Calculated properties

Formula; Symmetry; Case; Theory; Remark; Result; measured
orthorhombic V2TaNbO8 (010); #71; 9.8 Å thick; PET-OMat-S (machine-learned potential); -; surface energy 1.31 J/m2; -
tetragonal Mn2Zr2CGe2 (100); #139; 5.7 Å thick; DFT-PBEsol; -; magnetic moment 0.44 Bohr magnetons per atom; -
Ca3ZnAl3Ge2; P-62m; (10-10) surface, 18.1 Å film; r²SCAN+SOC; -; electronic DOS in a window of about ±0.2 eV centered on the Fermi energy 0.314 states/eV per atom; -
Sn2GeSi9; P1; Al substituting for Sn (next to 2 Ge and 2 Si), 1 in 4; DFT-HSE06; -; "calculated largest Eg near the Fermi energy 0.278 eV; calculated electronic gap between occupied and empty levels 0.000 eV"; -
tetragonal Ti4RuCoCu2 (110); #99; 6.5 Å thick; DFT-PBEsol; -; "electronic DOS in a window of about ±0.2 eV centered on the Fermi energy 0.986 states/eV per atom; spin polarization around the Fermi energy -4.31 %; largest atomic spin magnetic moment 0.492 μ_B"; -
monoclinic V3Mo3B4; #5; Cr incorporated on the vanadium sublattice (6-fold site), site fraction 1/9; DFT (LDA); -; electronic DOS in a window of about ±0.4 eV centered on the Fermi energy 0.509 states/eV per atom; -
NaCaClBr2; Cmcm; (100) surface, 8.2 Å film; r²SCAN+D3(BJ); -; E_vac − E_CBM 2.23 eV; -
trigonal HfZrTa2Te8; #164; -; r²SCAN+D3(BJ); -; electronic DOS in a window of about ±0.4 eV centered on the Fermi energy 0.433 states/eV per atom; -
monoclinic Ga5Al3As4Sb4; #8; neutral As-on-Sb antisite defect (site 3 of 4), cell size N_atoms = 32; DFT-HSE06; -; "calculated largest Eg near the Fermi energy 0.729 eV; calculated electronic gap between occupied and empty levels 0.729 eV"; -
rhombohedral KBiSeTe (11-20); #160; 6.6 Å thick; HISS+SOC; -; calculated energy band gap 1.03 eV; -
SrNiSn2Ge; I4mm; neutral Ni-on-Ge antisite, 25-atom cell; DFT-r2SCAN; -; electronic DOS in a window of about ±0.4 eV centered on the Fermi energy 0.405 states/eV per atom; -
tetragonal Sc5FeZn4 (110); #123; 4.6 Å thick; DFT-HSE06; -; electron work function 3.36 eV; -
zinc-blende AlSb; -; -; DD-RSH-CAM; -; "calculated largest Eg near the Fermi energy 1.804 eV; calculated electronic gap between occupied and empty levels 1.804 eV"; band gap = 1.6 eV (300 K)
monoclinic In3Al5PAs7; #6; neutral Al-on-As antisite defect (site 7 of 7), pure-element reservoirs, 32-atom supercell; DFT-HSE06; doubtful: it includes the strain energy of another functional's geometry; ΔEf 3.73 eV; -
orthorhombic MgY3Pd2CuAl2; #38; neutral Mg-on-Al antisite defect, cell size N_atoms = 36; DFT-PBEsol; -; electronic DOS in a window of about ±0.4 eV centered on the Fermi energy 0.633 states/eV per atom; -
InGeTe3; P-31m; sheet, 4 layers; DFT (LDA); -; conduction-band effective mass 0.07 m_0; -
triclinic Cu2C3S3; #2; -; DFT-r2SCAN; -; "unit-cell edge length a 3.885 angstrom; b lattice parameter 8.232 angstrom; cell length c 8.319 angstrom"; -
rhombohedral La3ScO6; #148; -; DFT-PBEsol; -; volume per atom 16.2 Å3/atom; -
Zr4C2TeSe; P-6m2; (11-20) surface, 5.2 Å film; DFT (LDA); -; electron work function 4.19 eV; -
orthorhombic PdPt4Ag3; #38; -; DFT-PBEsol; -; volume per atom 15.4 Å3/atom; -
PdSe2; Pa-3; Pb substituting for Pd, 1 in 8; WC; doubtful; substitution energy 0.87 eV; -
tetragonal Mg4RhNi; #123; neutral vacant Ni site, cell size N_atoms = 24; DFT-r2SCAN; -; "mean radial displacement of the defect's first coordination shell (positive outward) 0.001 angstrom; maximum atomic displacement in the host lattice 0.028 angstrom"; -
Sc4CTeS; Imma; -; DFT-r2SCAN; -; E_f -1.07 eV per atom; -
Nb2In5; P4/mbm; -; PET-OMAD-S (machine-learned potential); -; "GH 55.45 GPa; Young's modulus (Voigt–Reuss–Hill average) 139.6 GPa; elastic modulus C11 166.3 GPa; elastic modulus C12 58.28 GPa; elastic modulus C13 50.39 GPa; elastic modulus C33 221.1 GPa"; -